formula	system	theory	remark	sublimation entropy at 298 K and 1 bar [J/(mol K)]
solid Fe(C10H14O2)(CO)3 (C10H14O2 has SMILES CC(=O)OC1=CC(C)(C)CC=C1)	molecular crystal, space group P-1, 2 formula units per primitive cell	rev-vdW-DF2	this method missed its lab check on differences between like compounds; probably too high, as the crystal has no thermal expansion or disorder	230
solid C6H14S2Te (SMILES CC(C)S[Te]SC(C)C)	molecular crystal, space group P-1, 2 formula units per primitive cell	rev-vdW-DF2	this method missed its lab check on differences between like compounds; probably too high, as the crystal has no thermal expansion or disorder	217